Al2InPdBa (I4mm, no. 107); SevenNet-l3i5 (machine-learned potential); ΔHf -0.52 eV/atom
Al2GeO5 (Cmcm, no. 63); LDA (remark: doubtful: it includes the strain energy of another functional's geometry); ΔHf -2.81 eV/atom
AlMoFe (P-3m1, no. 164); MACE-MPA-0 (machine-learned potential) (remark: not the ground state); ΔHf -0.10 eV/atom
PdMoTiHf (F-43m, no. 216); AM05; ΔHf -0.39 eV/atom
CaKSb (P63/mmc, no. 194); mBEEF; ΔHf -0.81 eV/atom
CaMnSi2O6 (R-3); HSE06; ΔHf -2.52 eV/atom; vs experimental value: CaMnSi2O6 (clinopyroxene, C2/c): formation enthalpy = -2947.2 kJ/mol (298 K)
SnGe3Si8 (P3m1, no. 156); PBEsol; ΔHf 0.06 eV/atom
Al2Ir5La (I4/mmm, no. 139); r²SCAN; ΔHf -0.57 eV/atom
Sn2Pb2In4Rb3K (I4mm, no. 107); PBEsol; ΔHf -0.22 eV/atom
NbNiGe (P63mc); PBEsol; ΔHf -0.48 eV/atom
In2Ag3LiCl6 (C2, no. 5); PBEsol; ΔHf -0.77 eV/atom
SnNiAgSc (F-43m, no. 216); PET-OMat-S (machine-learned potential); ΔHf -0.37 eV/atom